thermal ALD growth of Rh on the Rh(111) surface by alternating pulses of (η5-C5H4Et)Rh(CO)2 and N2H4, doses: 10 Pa for 2 s then 100 Pa for 10 s, with 5 s purges by a mean-field microkinetic model on optB88-vdW//rev-vdW-DF2 (worse than guessing on published processes) (remark: this model missed its lab check; the model has no sink for the precursor's carbon, so any that stays limits growth) => onset temperature of the ALD window in a scan from 50 to 400 °C 400 °C
dissociative electron ionisation of an isolated POBr2 molecule giving neutral POBr, Br⁺ and 2 outgoing electrons by ωB97M-V//ωB97X-D3(BJ) (remark: not checked against measurements) => thermochemical threshold at 0 K 12.65 eV
the gas-phase dissociative electron attachment e⁻ + Ge(hmds) → Ge⁻ + hmds, hmds: bis(trimethylsilyl)amido by r²SCAN-D4//ωB97X-D3(BJ) (remark: not checked against measurements) => thermochemical threshold at 0 K 2.24 eV
4H-polytype SiC(000-1) otherwise covered by H, reaction SiHCl3(g) → SiCl3* + H* (dissociative adsorption) at two neighbouring top atoms (bare C and bare C), cell cross-section 0.98 nm² parallel to the surface by RPBE//r²SCAN+rVV10 (remark: r2SCAN+rVV10 missed its lab check on barriers; a barrierless path may exist; a spin crossing wasn't calculated; its electronic state is in doubt) => activation energy from the adsorbed state 0.04 eV, ΔE‡ measured from the infinitely separated reactants 0.22 eV, reverse barrier height E_b,rev 3.44 eV, energetic span of the reaction path (largest rise from any state to a later one) 0.22 eV
ditantalum silicide (Ta2Si) (#140) by r2SCAN meta-GGA (remark: not checked against measurements) => Schottky formation energy per f.u. (isolated vacancies) 8.20 eV, antisite defect pair formation energy in the dilute limit, without binding energy 6.35 eV, Ta Frenkel pair formation energy for well-separated defects 10.92 eV, Si Frenkel pair formation energy for well-separated defects 8.05 eV
Cu2O(100) with 5.6 bridging OH per nm² (a model of copper's native oxide), reaction O-H* + Zr(NMe2)4 → O-Zr(NMe2)3* + HNMe2 (Zr(NMe2)4 = tetrakis(dimethylamido)zirconium), 1.43 nm² cell, gas at 10 Pa by transition-state theory on rev-vdW-DF2//r²SCAN+rVV10 (remark: this method missed its lab check on sticking probabilities; a higher saddle may lie on the way; an upper limit; includes a rearrangement of the surface; no saddle was found) => log10 of the site-normalized net reaction rate in s⁻¹ at 150 °C, with competing channels neglected 4.2, log10 of the site-normalized net reaction rate in s⁻¹ at 250 °C, with competing channels neglected 4.1, log10 of the site-normalized net reaction rate in s⁻¹ at 350 °C, with competing channels neglected 4.1, log10 of the site-normalized net reaction rate in s⁻¹ at 450 °C, with competing channels neglected 4.1
gas-phase silylation TS for NiCl2 + Si2H6 → Ni(SiH3)Cl + SiH3Cl, on the triplet potential energy surface by ωB97X-V => unsigned imaginary frequency ν_i 241 cm-1, Ni–Si bond length (additional bond between the reactants) 2.30 Å, Ni-Si MBO (additional reactant–reactant bond) 0.53, Ni–H bond length (additional bond between the reactants) 1.78 Å, Ni-H MBO (additional reactant–reactant bond) 0.29, sum of Hirshfeld charges on the atoms of the first reactant -0.19 e
amorphous In-Ga-Zn-O (In:Ga:Zn = 2:1:2), O atom (neighbours Ga at 1.85 Å (which has 4 O), Ga at 1.87 Å (4 O), Zn at 2.09 Å (3 O); 3.16 Å from the defect) at an O vacancy (charge 0; the missing O was bonded to 1 In, 1 Ga and 2 Zn; nearest metals Zn at 1.6 Å, Ga at 1.8 Å, Zn at 1.8 Å, In at 2.9 Å and Zn at 3.4 Å) by r2SCAN meta-GGA (remark: not checked against measurements; a learned potential made the glass; with the core hole its sign may differ) => initial-state chemical shift of the O 1s binding energy from its mean in the defect-free film 0.10 eV, O 1s binding energy shift in the initial-state approximation, relative to the same atom without the defect -0.31 eV